Calculated properties

α-cristobalite SiO2(101) with 4.9 single silanols per nm², reaction O-Fe(C5H5)* + O3 → O-Fe(C5H5O3)* (oxidant's insertion; following O-H* + FeCp2 → O-Fe(C5H5)* + CpH; the grafted Fe is bonded to one O and one OH of the surface), 1.63 nm² cell / transition-state theory on rev-vdW-DF2//r2SCAN+rVV10 (remark: not checked against measurements; a barrierless path may exist; one determinant describes ozone poorly) / log k (base 10, s⁻¹) relative to an intermediate as the starting state, T = 100 °C: 8.1 / log k (base 10, s⁻¹) relative to an intermediate as the starting state, T = 200 °C: 8.9 / log k (base 10, s⁻¹) relative to an intermediate as the starting state, T = 300 °C: 9.5 / log k (base 10, s⁻¹) relative to an intermediate as the starting state, T = 400 °C: 9.8